Calculated properties

With DFT-r2SCAN, we obtain for PtAg3 in Pm-3m (geometry optimized at the r²SCAN level) a v_F (Fermi-surface average) of 10.9 ×10⁵ m/s.

Calculations on ScIr3B in Pm-3m (r2SCAN structure) with DFT-PBEsol yield a v_F (Fermi-surface average) of 4.60 ×10⁵ m/s.